At the PBE+D3(BJ) level, hexagonal MoWS$_2$Te$_2$ (#187) (+0.75% biaxial strain parallel to (0001)) shows a calculated bandgap of 0.00 eV. At the GGA-PBE level, monoclinic hafnium zirconium titanium oxide (HfZrTi$_2$O$_8$) (#6) shows a calculated bandgap of 2.84 eV. According to HSE06@PBE, GeSi3 (P3m1) has a calculated bandgap of 0.97 eV. At the TPSS level, monoclinic GaAlB$_2$N$_4$ (#8) (under uniaxial strain of +1.5% in the [001] direction) shows a calculated bandgap of 3.80 eV.